Simulation summary

Calculations on the reaction Ni(Cp)* → Ni* + (Cp)* on Al/Ni-terminated NiAl(110) precovered with 2.4 Ni(Cp) per nm² (surface cell area 1.64 nm²) with rev-vdW-DF2 (remark: the barrier may be too high, as the path starts above the reactants' lowest state; the saddle has no imaginary mode on a rigid slab; a lower path may have been missed; DFT didn't follow the whole path) yield a Ni-C bond length in the transition state (breaking bond) of 2.09 angstrom, a total net Bader charge of the adsorbed species in the TS geometry of -0.83 e and a ΔZPE‡ (forward) of -0.08 eV. With rev-vdW-DF2, we obtain for the reaction Ni(CH2CHCH2)(CH2CHCH)* → Ni(CH2CHCH2)* + CH2CHCH* on Ni/Si-terminated NiSi(111) a Ni-C bond length in the transition state (breaking bond) of 2.35 angstrom, an abs(ν_imag) at the TS, rigid slab of 63 1/cm, a total net Bader charge of the adsorbed species in the TS geometry of -1.97 e and a ΔZPE‡ (forward) of -0.01 eV.